r²SCAN run on non-crystalline In-Zn oxide of metal composition In:Zn = 2:1, O atom (bonded to 2 In and 2 Zn; to 2 In and 1 Zn without the defect; 2.70 Å from the defect) at an O vacancy holding one H (charge -1; as H on metal; the missing O was bonded to 3 In; nearest metals In at 1.7 Å, In at 1.9 Å, In at 2.2 Å, In at 3.3 Å and In at 3.7 Å) (remark: not checked against measurements; a learned potential made the glass; it may ionize in a larger cell; metals trap two of the electrons, and in HSE06 such forms are almost never as stable as charge +1; without the cell's charged background, about 0.2 eV higher per unit of positive charge; with the core hole its sign may differ) finished: initial-state O 1s core-level binding energy shift relative to the O average in the defect-free film = 0.40 eV, initial-state chemical shift of the O 1s XPS binding energy from the same atom's defect-free value = 0.24 eV
r²SCAN run on a-InGaZnO (In:Ga:Zn = 3:2:1), O atom (bonded to 2 In and 2 Ga; to 2 In and 1 Ga without the defect; 3.28 Å from the defect) at an O vacancy holding two H (charge 0; as two H on metals; the missing O was bonded to 2 In, 1 Ga and 1 Zn; nearest metals Zn at 1.7 Å, Ga at 2.0 Å, In at 2.8 Å, In at 2.8 Å and In at 3.2 Å) (remark: not checked against measurements; a learned potential made the glass; includes a lasting rearrangement of the glass; with the core hole its sign may differ) finished: initial-state O 1s core-level binding energy shift relative to the O average in the defect-free film = 0.32 eV, initial-state chemical shift of the O 1s XPS binding energy from the same atom's defect-free value = 0.40 eV
r²SCAN run on amorphous In-Zn oxide (In:Zn = 1:1), O atom (bonded to 1 In and 3 Zn; 3.53 Å from the defect) at an O vacancy (charge +2; the missing O was bonded to 2 In and 2 Zn; nearest metals In at 2.2 Å, Zn at 2.3 Å, Zn at 2.5 Å, In at 2.7 Å and Zn at 2.9 Å) (remark: not checked against measurements; a learned potential made the glass; includes a lasting rearrangement of the glass; without the cell's charged background, about 0.2 eV higher per unit of positive charge; with the core hole its sign may differ) finished: initial-state O 1s core-level binding energy shift relative to the O average in the defect-free film = 0.14 eV, initial-state chemical shift of the O 1s XPS binding energy from the same atom's defect-free value = -0.13 eV
r²SCAN run on a-InGaZnO (In:Ga:Zn = 5:1:6), O atom (bonded to 2 In and 2 Zn; 3.37 Å from the defect) at an O vacancy (charge 0; the missing O was bonded to 1 In and 2 Zn; nearest metals In at 1.3 Å, Zn at 1.7 Å, Zn at 2.7 Å, Zn at 2.8 Å and Zn at 3.2 Å) (remark: not checked against measurements; a learned potential made the glass; includes a lasting rearrangement of the glass; with the core hole its sign may differ) finished: initial-state O 1s core-level binding energy shift relative to the O average in the defect-free film = 0.29 eV, initial-state chemical shift of the O 1s XPS binding energy from the same atom's defect-free value = -0.04 eV
r²SCAN run on a-InGaZnO (In:Ga:Zn = 2:1:2), O atom (bonded to 3 In and 1 Zn; 3.39 Å from the defect) at an O vacancy (charge 0; the missing O was bonded to 2 In and 1 Ga; nearest metals In at 1.5 Å, In at 2.0 Å, Ga at 2.1 Å, Ga at 3.2 Å and Zn at 3.4 Å) (remark: not checked against measurements; a learned potential made the glass; with the core hole its sign may differ) finished: initial-state O 1s core-level binding energy shift relative to the O average in the defect-free film = 0.01 eV, initial-state chemical shift of the O 1s XPS binding energy from the same atom's defect-free value = -0.12 eV
r²SCAN run on amorphous Ga2O3, O atom (bonded to 3 Ga; 2.41 Å from the defect) at an O vacancy with one H 2.6 Å away (charge -1; as H on metal; the missing O was bonded to 4 Ga; the metals nearest to the vacant site are Ga at 1.5 Å, Ga at 1.8 Å, Ga at 2.3 Å, Ga at 2.3 Å and Ga at 3.3 Å) (remark: not checked against measurements; a learned potential made the glass; metals trap two of the electrons; without the cell's charged background, about 0.2 eV higher per unit of positive charge; with the core hole its sign may differ) finished: initial-state O 1s core-level binding energy shift relative to the O average in the defect-free film = -0.33 eV, initial-state chemical shift of the O 1s XPS binding energy from the same atom's defect-free value = -0.53 eV
r²SCAN run on non-crystalline In-Zn oxide of metal composition In:Zn = 1:2, O atom (bonded to 1 In and 3 Zn; 2.73 Å from the defect) at an O vacancy (charge 0; the missing O was bonded to 1 In and 3 Zn; nearest metals Zn at 1.6 Å, In at 1.6 Å, Zn at 2.2 Å, Zn at 2.8 Å and In at 3.3 Å) (remark: not checked against measurements; a learned potential made the glass; it may ionize in a larger cell; with the core hole its sign may differ) finished: initial-state O 1s core-level binding energy shift relative to the O average in the defect-free film = 0.24 eV, initial-state chemical shift of the O 1s XPS binding energy from the same atom's defect-free value = 0.29 eV
r²SCAN run on amorphous In-Ga oxide (In:Ga = 2:1), O atom (bonded to 2 In and 1 Ga; 3.87 Å from the defect) at an O vacancy (charge 0; the missing O was bonded to 2 In and 1 Ga; nearest metals In at 1.9 Å, In at 2.1 Å, Ga at 2.2 Å, In at 3.6 Å and In at 3.6 Å) (remark: not checked against measurements; a learned potential made the glass; it may ionize in a larger cell; with the core hole its sign may differ) finished: initial-state O 1s core-level binding energy shift relative to the O average in the defect-free film = 0.36 eV, initial-state chemical shift of the O 1s XPS binding energy from the same atom's defect-free value = 0.01 eV
r²SCAN run on amorphous Ga-Zn oxide (Ga:Zn = 1:5), O atom (bonded to 1 Ga and 2 Zn; 2.78 Å from the defect) at an O vacancy holding two H (charge 0; as two H on metals; the missing O was bonded to 4 Zn; nearest metals Zn at 2.0 Å, Zn at 2.1 Å, Zn at 2.4 Å, Zn at 2.8 Å and Zn at 2.9 Å) (remark: not checked against measurements; a learned potential made the glass; includes a lasting rearrangement of the glass; with the core hole its sign may differ) finished: initial-state O 1s core-level binding energy shift relative to the O average in the defect-free film = -0.27 eV, initial-state chemical shift of the O 1s XPS binding energy from the same atom's defect-free value = -0.07 eV
r²SCAN run on non-crystalline In-Zn oxide of metal composition In:Zn = 1:5, O atom (bonded to 2 In and 1 Zn; 3.92 Å from the defect) at interstitial H (charge -1; as a hydroxyl; nearest metals Zn at 2.4 Å, Zn at 2.5 Å, Zn at 2.7 Å, Zn at 2.8 Å and Zn at 2.8 Å) (remark: not checked against measurements; a learned potential made the glass; it may ionize in a larger cell; metals trap two of the electrons, and in HSE06 such forms are almost never as stable as charge +1; without the cell's charged background, about 0.2 eV higher per unit of positive charge; with the core hole its sign may differ) finished: initial-state O 1s core-level binding energy shift relative to the O average in the defect-free film = -0.30 eV, initial-state chemical shift of the O 1s XPS binding energy from the same atom's defect-free value = -0.02 eV
r²SCAN run on a-InGaZnO (In:Ga:Zn = 1:1:4), O atom (bonded to 1 In and 3 Zn; 3.81 Å from the defect) at interstitial H (charge -1; as H on metal; nearest metals Zn at 1.9 Å, In at 1.9 Å, Zn at 2.2 Å, Zn at 2.5 Å and Zn at 3.2 Å) (remark: not checked against measurements; a learned potential made the glass; usually not the lowest form at this charge; includes a lasting rearrangement of the glass; without the cell's charged background, about 0.2 eV higher per unit of positive charge; with the core hole its sign may differ) finished: initial-state O 1s core-level binding energy shift relative to the O average in the defect-free film = -0.08 eV, initial-state chemical shift of the O 1s XPS binding energy from the same atom's defect-free value = -0.33 eV
r²SCAN run on non-crystalline Ga-Zn oxide of metal composition Ga:Zn = 2:1, O atom (neighbours Ga at 1.92 Å (which has 5 O), Ga at 1.94 Å (3 O), Zn at 2.02 Å (4 O), Zn at 2.08 Å (5 O); 2.94 Å from the defect) at an O vacancy holding two H (charge 0; as two H on metals; the missing O was bonded to 2 Ga and 2 Zn; nearest metals Ga at 2.2 Å, Ga at 2.4 Å, Zn at 2.5 Å, Zn at 2.6 Å and Ga at 3.6 Å) (remark: not checked against measurements; a learned potential made the glass; with the core hole its sign may differ) finished: initial-state O 1s core-level binding energy shift relative to the O average in the defect-free film = 0.06 eV, initial-state chemical shift of the O 1s XPS binding energy from the same atom's defect-free value = 1.17 eV